| compound | system | theory | remark | result |
|---|---|---|---|---|
| wurtzite Al0.75Sc0.25N with Mg on 12.5% of the cation sites and compensating vacancies on 4.17% of the N sites | stress-free, one quasi-random Al30Sc12Mg6N46 cell, lowest unconstrained path found for polarization reversal in 48 formula units | DFT-PBEsol | not checked against measurements | activation barrier for ferroelectric switching 16.9 meV per formula unit |
| Sc-substituted wurtzite AlN (33.3% cation-site substitution) | (0001) film, +2% biaxial strain, one Al<sub>32</sub>Sc<sub>16</sub>N<sub>48</sub> SQS, lowest-barrier unconstrained switching path found, 48 f.u. | DFT-r2SCAN | not checked against measurements | activation barrier for ferroelectric switching 52.6 meV per formula unit |
| wurtzite ZnO with 16.7% Na and 16.7% Al on the cation sublattice | zero stress, one Zn<sub>32</sub>Na<sub>8</sub>Al<sub>8</sub>O<sub>48</sub> SQS supercell, coherent switching path through the planar layered-hexagonal structure | r2SCAN+rVV10 | not checked against measurements | activation barrier for ferroelectric switching 66.5 meV per formula unit; relative energy of the reversed state (initial state = 0, dopants not redistributed) -4.0 meV per formula unit; P<sub>s</sub> = ΔP/2 along the c axis 82.6 μC/cm2 |
| La-substituted wurtzite Al<sub>0.75</sub>Sc<sub>0.25</sub>N (4.17% cation-site substitution) | zero stress, single Al<sub>34</sub>Sc<sub>12</sub>La<sub>2</sub>N<sub>48</sub> SQS, lowest-energy unconstrained switching path found, 48 f.u. reversed | HSE06 on r2SCAN+rVV10 geometries | not checked against measurements | activation barrier for ferroelectric switching 65.3 meV per formula unit |
| polar orthorhombic (Pca21) ZrO2 with Y on 3.12% of the cation sites and Ta on 3.12% of the cation sites | stress-free, one quasi-random Zr30YTaO64 cell, uniform polarization reversal with oxygen crossing the cation planes, through Pbcm | HSE06 on r2SCAN+rVV10 geometries | not checked against measurements | activation barrier for ferroelectric switching 164.0 meV per formula unit |
| HfO<sub>2</sub>:Al (Pca2₁, 6.25% cation-site substitution, 1.56% of O sites vacant for charge balance) | (111) layer under equibiaxial strain of 0%, one Hf<sub>30</sub>Al<sub>2</sub>O<sub>63</sub> special quasi-random cell, domain-wall-free switching with interchange of spacer and polar sublayers | HSE06 on r2SCAN+rVV10 geometries | not checked against measurements; may be too low, as this method's own top may lie elsewhere; another path to the same state is lower | activation barrier for ferroelectric switching 33.6 meV per formula unit |
| ZrO<sub>2</sub>:Al (Pca2₁, 6.25% cation-site substitution, 1.56% of O sites vacant for charge balance) | (111) film, 0% biaxial strain, one Zr<sub>30</sub>Al<sub>2</sub>O<sub>63</sub> SQS, lowest-barrier unconstrained switching path found, 32 f.u. | DFT-r2SCAN | not checked against measurements | activation barrier for ferroelectric switching 21.3 meV per formula unit |
| wurtzite Al0.67Sc0.33N with B on 8.33% of the cation sites | (0001) film at -3% biaxial strain, one quasi-random Al28Sc16B4N48 cell, lowest unconstrained path found for polarization reversal in 48 formula units | HSE06 on r2SCAN+rVV10 geometries | not checked against measurements | activation barrier for ferroelectric switching 36.7 meV per formula unit |
| HfO<sub>2</sub>:Sr (Pca2₁, 3.12% cation-site substitution, 1.56% of O sites vacant for charge balance) | (111) film, +2% biaxial strain, one Hf<sub>31</sub>SrO<sub>63</sub> SQS, lowest-barrier unconstrained switching path found, 32 f.u. | DFT-r2SCAN | not checked against measurements; the path passes a structure below both polar states | activation barrier for ferroelectric switching 32.1 meV per formula unit |
| polar orthorhombic (Pca21) Hf<sub>0.5</sub>Zr<sub>0.5</sub>O<sub>2</sub> with Ti on 6.25% of the cation sites | (111) film, -2% biaxial strain, Hf<sub>15</sub>Zr<sub>15</sub>Ti<sub>2</sub>O<sub>64</sub> SQS cell, homogeneous polarization switching via Pbcm with O crossing the cation planes | HSE06 on r2SCAN+rVV10 geometries | not checked against measurements | activation barrier for ferroelectric switching 144.6 meV per formula unit |
| oxygen-deficient ferroelectric o-phase HfO<sub>2</sub> (Pca2_1), uncompensated, O-site vacancy fraction 3.12% | Hf<sub>32</sub>O<sub>62</sub> cell at zero stress, most favorable ferroelectric switching path found without constraints in 32 formula units | DFT (LDA) | not checked against measurements; may be too low; a path that begins at a vacancy wasn't tried | activation barrier for ferroelectric switching 57.5 meV per formula unit |
| Hf<sub>0.5</sub>Zr<sub>0.5</sub>O<sub>2</sub>:(Y,Nb) in the polar Pca2₁ phase, on 12.5% and 12.5% of cation sites respectively | zero stress, single Hf<sub>12</sub>Zr<sub>12</sub>Y<sub>4</sub>Nb<sub>4</sub>O<sub>64</sub> SQS, lowest-energy unconstrained switching path found, 32 f.u. reversed | r2SCAN+rVV10 | not checked against measurements | activation barrier for ferroelectric switching 21.5 meV per formula unit |